Q: What does r2SCAN+SOC give for neutral Vac$_{Th}$ in ThIrSi$_{3}$ (I4mm) (25-atom cell, μ$_{i}$ = μ$_{i}$(pure element))?
A: The ΔE$_{f}$ is 3.7 eV.

Task: estimate the DFT (PBEsol) result for neutral Vac$_{Sb}$ in InSbTe$_{2}$ (P4/mmm) (32-atom cell, μ$_{i}$ = μ$_{i}$(pure element)) (remark: doubtful).
Answer: ΔE$_{f}$ 0.0 eV

Q: What does r2SCAN+D3(BJ)-ATM give for neutral Vac$_{Zr}$ in Zr$_{2}$NbSi$_{2}$ (P4/mbm) (30-atom cell, μ$_{i}$ = μ$_{i}$(pure element))?
A: The ΔE$_{f}$ is 5.1 eV.

Task: estimate the DFT (PBEsol) result for neutral S$_{Se}$ (site 3 of 4) in Zn$_{3}$SSe$_{2}$ (Cm) (36-atom cell, μ$_{i}$ = μ$_{i}$(pure element)).
Answer: ΔE$_{f}$ -0.3 eV